OH-terminated amorphous SiO2 (4.1 OH nm⁻²), reaction [C2H3O2]* + Mo(CO)6 → [C2H3O2]Mo(CO)5* + CO at a full inhibitor layer of acetic acid (bound by AcOH + OH* → C2H3O2* + H2O; 3.4 per nm²), surface cell area 1.45 nm², p = 10 Pa
functional: transition-state theory on ωB97M-V//r2SCAN+rVV10
remark: not checked against measurements; one patch of a glass that a learned potential made; the slab has a lower form; with estimated vibrations
Arrhenius activation energy for desorption of the gaseous product at 250 °C: 0.12 eV
log10(k_des/s⁻¹) of the gaseous product at 250 °C: 12.4